glassy Si–N–H (38 at.% Si, 30 at.% N and 32 at.% H, 1.903 g/cm3) by r2SCAN with HSE06's shift (remark: a learned potential made the glass; this method failed a lab check: refractive index) → optical constant n at 633 nm 1.975
glassy In0.73Ge0.14Al0.13O1.57 by r2SCAN with HSE06's shift (remark: a learned potential made the glass) → optical constant n at 633 nm 2.027